Crystal  Symmetry  System  Method  Remark  Result
bare Cu(111)  -  full inhibitor layer of hexafluoroacetylacetone (enol) (bound by Hhfac → C5HO2F6* + ½ H2), 1.48 nm² cell, 2.7 molecules per nm²  r2SCAN+rVV10  -  E_vac − EF 4.78 eV
TiN(100) slab, initially bare, with H surface coverage of 8.4 atoms per square nanometre  -  cell area 0.71 nm²  rev-vdW-DF2//r2SCAN+rVV10  a rebuilt layer, which a real surface needn't reach  φ 3.67 eV; work function change relative to the unmodified surface 0.48 eV
VSi2  P6222  self-supporting film (orientation (10-10), thickness 0.74 nm), 11-layer slab, Si-terminated on both sides, outermost Si–Si interlayer spacing 0.64 Å before relaxation  DFT-r2SCAN  this method missed its lab check on elements' work functions  electron work function 4.40 eV
bare cubic TaN(100)  -  0.77 nm² cell  r2SCAN+rVV10  -  φ 3.12 eV
AlIr  Pm-3m  unsupported nanowire of diameter 0.98 nm with its axis along [110], made, 24 atoms per unit cell, composition Al12Ir12  RPBE on rescaled r2SCAN geometries  this method missed its lab check on elements' work functions  electron work function 4.39 eV
NiAl(110) slab, initially bare, with N surface coverage of 13.0 atoms per square nanometre  -  cell area 0.92 nm²  RPBE//r2SCAN+rVV10  a rebuilt layer, which a real surface needn't reach; r2SCAN+rVV10 missed its lab check on level shifts  φ 4.15 eV; work function change relative to the unmodified surface -0.47 eV
Ru  P63/mmc  unsupported nanowire of diameter 0.62 nm with its axis along [2-1-10], made, 6 atoms/cell  RPBE on rescaled r2SCAN geometries  this method missed its lab check on elements' work functions  electron work function 4.26 eV
TaAs  I41md  unsupported nanowire of diameter 0.6 nm with its axis along [110], made, 8 atoms per unit cell, composition Ta4As4  PBEsol on rescaled r2SCAN geometries  this method missed its lab check on elements' work functions; partly reconstructed from the ideal cut  electron work function 4.38 eV
Mo(100) + 7.6 S/nm² (adsorbed on the bare surface)  -  cell area 0.79 nm²  rev-vdW-DF2//r2SCAN+rVV10  r2SCAN+rVV10 missed its lab check on level shifts; r2SCAN+rVV10's magnetism here may be an artefact  φ 4.68 eV; work function change relative to the unmodified surface 0.32 eV
pseudomorphic tantalum on palladium (110)  -  3-ML overlayer  r2SCAN+rVV10  the program warned about an electronic state; the slab's magnetism may be an artefact  E_vac − EF 3.97 eV; minimum interatomic distance between the first monolayer and substrate Pd 2.70 angstrom; atoms-in-molecules (AIM) charge per atom of the first layer 0.80 e; top-layer spin magnetic moment per atom (Hirshfeld, absolute value) 0.46 μB; εd − EF (top layer) 0.92 eV
an adlayer of atomic H on Al/Rh-terminated RhAl(110)  -  1.01 nm² cell  rev-vdW-DF2  -  eΦ at an adsorbate coverage of 7.9 per nm² 4.93 eV; q_Bader per adsorbate (average, 7.9 nm⁻²) -0.35 e; eΦ at an adsorbate coverage of 11.9 per nm² 4.74 eV; q_Bader per adsorbate (average, 11.9 nm⁻²) -0.31 e; eΦ at an adsorbate coverage of 13.8 per nm² 4.54 eV; q_Bader per adsorbate (average, 13.8 nm⁻²) -0.31 e
layer of C6H6 adsorbed on the silicon-terminated (021) face of C49-TiSi2 (indexed with a < c < b)  -  A = 1.9 nm²  rev-vdW-DF2  -  eΦ at an adsorbate coverage of 2.1 per nm² 4.49 eV; q_Bader per adsorbate (average, 2.1 nm⁻²) -0.01 e